Computed values

When the AlPd4Ca(116) surface (space group No. 139) is calculated with DFT (r2SCAN), the surface energy is 1.29 J/m2.
When the AlB2-type GdB2(11-20) surface is calculated with DFT (r2SCAN), the surface energy is 1.84 J/m2.
When the (101) surface of Pt14CuGe (space group P4/mmm) is calculated with DFT (r2SCAN), the surface energy is 1.60 J/m2.
We ran DFT (r2SCAN) on the SrHfB2O6(0001) surface (space group No. 148) and found that its surface energy is 0.89 J/m2.
When the In2C3N6(10-11) surface (space group No. 167) is calculated with r2SCAN+rVV10, the surface energy is 0.80 J/m2.
When the Tl2Zr(101) surface (space group No. 123) is calculated with DFT (r2SCAN), the surface energy is 0.87 J/m2.
We ran DFT (r2SCAN) on the TaTi2O2N(10-10) surface (space group No. 187) and found that its surface energy is 1.79 J/m2.
We ran DFT (r2SCAN) on the IrZr(211) surface (space group No. 62) and found that its surface energy is 1.93 J/m2.
When the (12-32) surface of Ba3Sr3Sc2Ir2O12 (space group R32) is calculated with DFT (r2SCAN), the surface energy is 1.19 J/m2.
We ran DFT (r2SCAN) on the AlZn2SiPSe4(061) surface (space group No. 21) and found that its surface energy is 0.63 J/m2.
When the AlAu8Ag2(51-1) surface (space group No. 12) is calculated with RPBE, the surface energy is 0.54 J/m2.
When the Al3InN4(100) surface (space group No. 31) is calculated with DFT (r2SCAN), the surface energy is 2.18 J/m2.
We ran DFT (r2SCAN) on the Ti2HfN2(105) surface (space group No. 71) and found that its surface energy is 2.20 J/m2.
When the (11-20) surface of Lu3Y3MoSb2 (space group P-62m) is calculated with DFT (r2SCAN), the surface energy is 1.05 J/m2.
We ran DFT (r2SCAN) on the (010) surface of Ti4N3 (space group Cmmm) and found that its surface energy is 1.86 J/m2.
We ran DFT (r2SCAN) on the Mo2N(110) surface (space group No. 63) and found that its surface energy is 2.93 J/m2.
When the TiCd14Te16(103) surface (space group No. 111) is calculated with r2SCAN+rVV10, the surface energy is 0.39 J/m2.
We ran DFT (r2SCAN) on the (150) surface of TaNiB2 (space group Cmcm) and found that its surface energy is 2.77 J/m2.
When the (100) surface of Pb2O3 (space group P21/c) is calculated with DFT (r2SCAN), the surface energy is 0.41 J/m2.
When the (001) surface of OsSi2P4 (space group P1) is calculated with DFT (r2SCAN), the surface energy is 1.39 J/m2.
When the (331) surface of Pb2Ac2O7 (space group Fd-3m) is calculated with r2SCAN+rVV10 (remark: may be polar), the surface energy is 1.29 J/m2.
When the Al4Zn2Au3Pd3(0001) surface (space group No. 164) is calculated with DFT (r2SCAN), the surface energy is 1.19 J/m2.
When the (10-10) surface of Cd5Se4S (space group P3m1) is calculated with r2SCAN+rVV10, the surface energy is 0.45 J/m2.
When the VO2F·H2O(101) surface (space group No. 4) is calculated with r2SCAN+rVV10, the surface energy is 0.35 J/m2.